Calculations on La4Pd3Sn (space group Pmm2) with r2SCAN yield a principal EFG component Vzz at the Sn site of -5.43 ×10²¹ V/m² and a Sn-site field-gradient asymmetry parameter of 0.14.
With r2SCAN, we obtain for LiPaN₂ (space group No. 141) a principal EFG component Vzz at the N site of -2.56 ×10²¹ V/m², a N-site field-gradient asymmetry parameter of 0.75, a magnitude of CQ(N) of 1.27 MHz and a max. NQR freq. (N) of 1.19 MHz.
Calculations on Rb₂CuAlP₂ (space group No. 72) with r²SCAN+rVV10 yield a principal EFG component Vzz at the P site of 0.57 ×10²¹ V/m² and a P-site field-gradient asymmetry parameter of 0.20.
Calculations on RhInSn2 (space group Cmcm) with r2SCAN yield a principal EFG component Vzz at the Sn site of 6.74 ×10²¹ V/m² and a Sn-site field-gradient asymmetry parameter of 0.20.